* chalcopyrite silver aluminum sulfide: rSCAN ΔE_f -0.93 eV per atom
* W₂AlCuO₈ [C2/c, #15]: HSE06 hybrid DFT ΔE_f -2.09 eV per atom
* Cu₂BrI [P4₂cm, #101]: HSE06+D3(BJ) ΔE_f -0.38 eV per atom
* SnGe₄C [I4̄m2, #119]: SOGGA ΔE_f 0.49 eV per atom
* In3GaAl2Sb6 [Pmm2]: r2SCAN meta-GGA ΔE_f -0.24 eV per atom
* CdHg₄SeTe₄ [R3m, #160]: r2SCAN+D3(BJ)-ATM ΔE_f -0.25 eV per atom
* WLaMgCaO₆ [Cm, #8]: r2SCAN meta-GGA ΔE_f -2.80 eV per atom
* NbTaSc₂O₈ [C2, #5]: r2SCAN meta-GGA ΔE_f -3.39 eV per atom
* Zn₂CuNiAu₂Ti₂ [P4̄m2, #115]: PET-OMat-S (machine-learned potential) ΔE_f -0.30 eV per atom
* PtGeSTe [C2/m, #12]: r2SCAN meta-GGA ΔE_f -0.12 eV per atom
* AuLaNaAs [F4̄3m, #216]: WC ΔE_f -0.79 eV per atom
* SnRu₃Sc₂ [P3̄m1, #164]: r2SCAN meta-GGA ΔE_f -0.57 eV per atom
* Ga₂Sc [P6/mmm, #191]: DFT (PBEsol) ΔE_f -0.60 eV per atom
* Cu2ZnCl4 [P-42m]: PET-OMat-S (machine-learned potential) ΔE_f -0.87 eV per atom
* GaCuPdBa [R3m, #160]: AM05 ΔE_f -0.43 eV per atom
* RhCu₂Ru₃Mo₂ [Amm2, #38]: DFT-LDA (remark: doubtful: it includes the strain energy of another functional's geometry) ΔE_f 0.05 eV per atom